First-principles data

We ran r2SCAN+rVV10 on La32CTe23 [#82] and found that its energy of formation is -1.48 eV/atom.

We ran r2SCAN+rVV10 on the (102) surface of CdSnBi2 [I-42d] and found that its surface energy is 0.46 J/m2.

We ran r²SCAN on Ti10Si3B17 [#164] and found that its density is 4.29 g/cm³, its energy above competing phases is 68 meV/atom, its cohesive energy is 6.50 eV/atom and its states at Fermi level is 0.16 per eV per atom.

When Al4Rh2Mn [#166] is calculated with HSE, the calculated band gap is 0.00 eV.

When Sc27GeN24 [#123] is calculated with r²SCAN, the bulk modulus is 184 GPa.

We ran r2SCAN+D4 on vanadium pentoxide [#87] and found that its density is 2.92 g/cm³. Experimentally, V2O5 (shcherbinaite, Pmmn) has a density of 3.36 g/cm³ (synthetic).

We ran PET-MAD, by classical dynamics on Sr7Sn10As12 [P2/m] (element: Sn, temperature: 800, vacancies: 2) and found that its activation energy of Sn's diffusion with 2% of its sites empty, in dynamics under a universal potential is 0.83 eV.

We ran r²SCAN on Sc4Ta2C5 [P-3m1] and found that its volume is 13.2 Å³/atom.